Simulation summary

We ran transition-state theory on HSE06-D3(BJ)//r²SCAN+rVV10 on the reaction O-SiH2(OH)* + H2O → O-SiH(OH)2* + H2 (co-reactant's ligand exchange; following O-H* + SiH2(NEt2)2 → O-SiH2(NEt2)* + HNEt2 and then O-SiH2(NEt2)* + H2O → O-SiH2(OH)* + HNEt2; the grafted Si is bonded to one O of the surface) on α-cristobalite SiO2(101) with 4.9 single silanols per nm² (1.63 nm² cell) (remark: r2SCAN+rVV10 missed its lab check on barriers; a higher saddle may lie on the way) and found that its common logarithm of the rate coefficient in s⁻¹ for reaction from the adsorbed state at T = 300 °C is -1.3 and its common logarithm of the rate coefficient in s⁻¹ for reaction from the adsorbed state at T = 400 °C is 0.5. We ran transition-state theory on HSE06-D3(BJ)//r²SCAN+rVV10 on the reaction Si3H8(g) + H* → SiH3* + Si2H6(g) (exchange with a surface group; the molecule's Si atom gives one of its own H atoms to the leaving group, and takes the surface's) at a surface Si atom on Si(001)-(2×1):H at an in-plane strain of +1.5% (in-plane supercell area 2.44 nm²) (remark: not checked against measurements) and found that its log10 of the rate coefficient in s⁻¹ for crossing the barrier out of the adsorbed state at 800 °C is 4.0 and its log10 of the rate coefficient in s⁻¹ for crossing the barrier out of the adsorbed state at 1000 °C is 5.5.